Compound	Symmetry	Case	Functional	Electron work function [eV]	lab value
Cr2GaC MAX phase	P63/mmc	(10-10) surface, 4.9 Å film	GGA-PBEsol	4.50	-
TiTaRu2	#123	(110) surface plane, slab thickness = 4.3 Å	GGA-PBEsol	4.40	-
hexagonal tungsten mononitride	#187	(11-20) surface plane, slab thickness = 8.6 Å	GGA-PBE	4.50	WN (phase not stated): work function = 5 eV (capacitor top electrode material)
Fe4Ni	-	(001) surface slab, approximately 7 Å thick, with Ru on the outermost Fe sites	GGA-PBEsol	4.66	-